Simulation summary

At the r2SCAN+rVV10 level, an inhibitor layer of pyrrole (bound by pyrrole → C4H4N* + ½ H2) on pristine Cu(111) (supercell area 1.48 nm², surface density 0.7 molecules per nm²) shows a mean C–Cu bond distance between adsorbate and surface of 2.26 angstrom, a mean N–Cu bond distance between adsorbate and surface of 2.01 angstrom, a mean charge of a molecule's largest adsorbed fragment from Bader analysis of -0.44 e and a change in surface dipole moment per simulation cell from the uninhibited surface (positive when its positive end faces outward) of 0.33 e Å.